Calculated properties

* PuSi₃ (P4/mmm): SevenNet-0 (machine-learned potential) bulk modulus 182 GPa
* RhBaO₆Cl (P312): GGA-PBEsol bulk modulus 98 GPa
* TiZrSi₃ (Cmmm): PET-OMat-S (machine-learned potential) bulk modulus 111 GPa
* SiCl₃ (R3̄): r2SCAN+D3(BJ) bulk modulus 8 GPa
* Ag2AlGaO4 (R-3m): HSE bulk modulus 163 GPa
* TiCu₂MgSe₄ (I4̄): MACE-MPA-0 (machine-learned potential) bulk modulus 53 GPa
* RbCrSe2O8 (P-3): PET-OMat-S (machine-learned potential) bulk modulus 24 GPa
* PbSr₄O₅ (I4/mmm): SevenNet-l3i5 (machine-learned potential) bulk modulus 80 GPa
* Y₄AsC₂Se (P2/m): r²SCAN bulk modulus 102 GPa
* Cu₂RhSc₃Ge₃ (Amm2): SevenNet-l3i5 (machine-learned potential) bulk modulus 116 GPa
* Sc2FeAl4Sn2 (I4/mmm): r²SCAN bulk modulus 90 GPa
* AlNb₂ (I4/mmm): PET-OMat-S (machine-learned potential) bulk modulus 148 GPa
* Al2ZnSnN4 (Pm), on the lattice of Sc2ZnSnN4: PET-OMAD-S (machine-learned potential) bulk modulus 84 GPa
* WHfZr₂N₄ (C2/m): SevenNet-l3i5 (machine-learned potential) bulk modulus 256 GPa
* TlGdS₂ (R3̄m): GGA-PBEsol bulk modulus 50 GPa
* Ba4Sn (I4/m): PET-OMAD-S (machine-learned potential) (remark: doubtful: it relaxed to a cell whose proportions differ from the given one's by over 8%) bulk modulus 10 GPa